Computed values

Within r²SCAN, orthorhombic Cr$_{5}$Si$_{2}$B$_{6}$ [Amm2] is found to have a formation energy of -0.30 eV/atom. monoclinic Zn$_{3}$Ta$_{2}$O$_{8}$ [C2/c] was studied in r²SCAN, where its shear modulus equals 46 GPa and its Young's modulus equals 123 GPa. Within r²SCAN, interstitial He in NaTi3Ru2IrAlBi [I-4m2] is found to have a binding energy of one added He atom of -0.09 eV, a volume that one added He atom takes up of 11.0 Å³ and a change of the cell's net moment with one He atom added of 0.10 μB. Within r²SCAN, hexagonal Sc$_{2}$BeB$_{2}$C [P$\bar{6}$m2] is found to have a volume of 10.1 Å³/atom.